Simulation summary

chalcopyrite CdSiAs$_2$ was studied in B3LYP+SOC, where its calculated band gap equals 1.2 eV. Measurements on it find a band gap of 1.55 eV (chalcopyrite, at Γ).